Simulation summary

We ran PBEsol on rescaled r2SCAN geometries on the Hᵢ defect in CoSi₂ (#225) (P_H₂ = 1 bar, solid solution only, compounds not considered) (remark: not checked against measurements) and found that its log10 of the solubility in H atoms per host atom (100 °C) is -12.5, its log10 of the solubility in H atoms per host atom (400 °C) is -8.3 and its log10 of the solubility in H atoms per host atom (800 °C) is -6.3.